Computed values

Calculations on LaIn3S6 in No. 11 with HSE yield a formation energy of -1.09 eV/atom.
With r²SCAN, we obtain for brannerite-type zinc metavanadate a formation energy of -2.33 eV/atom.
With r2SCAN+rVV10, we obtain for LuAcS3 in No. 63 a volume of 24.5 Å³/atom.
With HSE, we obtain for SnGe6Si in No. 121 a formation energy of 0.03 eV/atom.
With r²SCAN, we obtain for LaTiSbO6 in P2/m a density of 5.45 g/cm³ and a cohesive energy of 5.97 eV/atom.
With r²SCAN, we obtain for the ZnAl7As8 (331) surface in No. 216 a surface energy of 0.90 J/m2.
With HSE, we obtain for MgZnO2 in I41/amd a net magnetic moment of 0.00 μB/atom.
With r2SCAN+rVV10, we obtain for Ni2NbSn in Fm-3m a shear modulus of 51 GPa and a Young's modulus of 140 GPa.
With r²SCAN, we obtain for LiIrPt3Zn3 in No. 166 a formation energy of -0.52 eV/atom.
Calculations on ZnMnSnO4 in No. 91 with r²SCAN yield a density of 6.01 g/cm³, an energy above competing phases of 28 meV/atom and a cohesive energy of 4.56 eV/atom.
With r²SCAN, we obtain for Ca8Sb5O2I in No. 97 a volume of 29.2 Å³/atom.
With r2SCAN+rVV10, we obtain for Ag2ZnSiS4 in I-42m a formation energy of -0.57 eV/atom.
With r²SCAN, we obtain for Tb3Co2Ge3 in No. 63 a bulk modulus of 98 GPa.
Calculations on Hg9Cd9Zn2Te4S16 in No. 81 with r2SCAN+rVV10 yield a volume of 26.2 Å³/atom.
With r2SCAN+rVV10, we obtain for NaBiTiO4 in No. 29 a density of 6.22 g/cm³, an energy above competing phases of 23 meV/atom and a cohesive energy of 5.21 eV/atom.
With HSE, we obtain for Cu2Ta4O11 in No. 15 a computed band gap of 2.60 eV.
Calculations on Ta5B2C4 in No. 187 with r²SCAN yield a bulk modulus of 333 GPa.
With r²SCAN, we obtain for HfNbO4 in No. 15 a net magnetic moment of 0.00 μB/atom.
With r2SCAN+rVV10, we obtain for the Y2ZnSe4 (201) surface in No. 62 a surface energy of 0.73 J/m2.
Calculations on Ru2HfSi in Fm-3m with HSE yield a computed band gap of 0.84 eV.
Calculations on Lu2Mn2B7C in No. 26 with r²SCAN yield a computed band gap of 0.00 eV.
Calculations on Na6(O2)2(SeO4) in P21/m (no spin) with r²SCAN yield a volume of 14.2 Å³/atom.
Calculations on Sr12Ca4BiAs3Te10 in No. 6 with r2SCAN+rVV10 yield a volume of 35.5 Å³/atom.
Calculations on La4As2Se3 in No. 71 with r²SCAN yield a bulk modulus of 51 GPa.